Simulation summary

Crystal  Functional  Static k value
α-ZnCl2  r2SCAN and r2SCAN+rVV10  5.2